Task: estimate the PBEsol ΔSCF on HSE06 geometries result for a Hf atom (bonded to 5 O at 1.94 to 2.35 Å; 1.9 Å from the defect's centre; 1.3 Å into the monoclinic HfO2 from the interface) at an O vacancy (charge -1; spin moment 1 μB; 2.5 Å into the monoclinic HfO2 from the interface) in a stack of monoclinic HfO2(001) on amorphous SiO2 (remark: atoms' shifts narrowly missed their lab check; one small model of the interface; the mean of any spin-split line; the frozen core made Hf's shifts 21% too large in test molecules).
Answer: Hf 4f core-level shift relative to the same atom in the defect-free structure -1.48 eV